Simulation summary

We ran a mean-field microkinetic model on optB88-vdW//rev-vdW-DF2 (worse than guessing on published processes) on Ti5Si3-on-Ti5Si3(0001) thermal ALD (Si/Ti-terminated starting surface, TiI4 pulse then SiH3Cl pulse) (doses: 10 Pa for 2 s then 100 Pa for 10 s, with 5 s purges) (remark: this model missed its lab check; some by-products' volatility is assumed; self-limited growth, off the film's composition) and found that its net Si growth per cycle (300 °C) is 0.45 atoms/nm², its net Ti growth per cycle (300 °C) is 0.23 atoms/nm², its net Si growth per cycle (400 °C) is 2.9 atoms/nm² and its net Ti growth per cycle (400 °C) is 1.4 atoms/nm².
We ran a mean-field microkinetic model on rev-vdW-DF2 (worse than guessing on published processes) on thermal ALD of TiSi2 on Si-terminated C49-TiSi2(021) (axes a < c < b) using TiBr4, SiHCl3 and H2 dosed in that order (doses: 10 Pa for 2 s then 100 Pa for 10 s then 100 Pa for 10 s, with 5 s purges) (remark: this model missed its lab check; some by-products' volatility is assumed; saturation is unsure, as dense layers rebuild the surface; no growth of TiSi2, with solid TiCl3 favoured; that may be false, as this functional puts deposition too far uphill) and found that its net Si growth per cycle (100 °C) is 0.00 atoms/nm² and its net Ti growth per cycle (100 °C) is 0.00 atoms/nm².